Computed values

We ran r2SCAN ΔSCF on r2SCAN+rVV10 geometries on a surface Ti atom (bonded to 6 O; 1.5 Å below the adsorbate-free surface's top heavy atom) beside the adsorbed product of the step O-H* + MoO2Cl2 → O-MoO2Cl* + HCl on TiO2(001) (anatase, hydroxylated, terminal OH at 4.7 nm⁻²) (adsorbed at an areal density of 0.78/nm²) (remark: its lab check passed, but had no case like this; the real surface's full reconstruction is left out; its calibration, in a metal, may not carry over; the product may have lower forms; less sure for a transition metal in a compound) and found that its Ti 2p3/2 binding energy (referenced to the vacuum level of the adsorbate-free surface, calibrated to one measured line) is 463.44 eV. When a Ti atom (bonded to 3 N at 2.02 to 2.08 Å, 1 O at 2.18 Å and 1 Hf at 2.87 Å; in the electrode's outer plane) in a stack of monoclinic HfO2(001) between TiN(111) electrodes is calculated with PBEsol ΔSCF on r2SCAN geometries (remark: atoms' shifts narrowly missed their lab check; one small model of the interface), the Ti 2p3/2 core-level binding energy referenced to E_F and calibrated against one experimental peak is 454.83 eV, the Ti 2p BE shift vs. the electrode-interior average is -0.81 eV, the initial-state ΔBE(Ti 2p) vs. mean line in the electrode interior is -0.78 eV and the final-state contribution to the Ti 2p core-level shift relative to the mean line inside the electrode is -0.03 eV.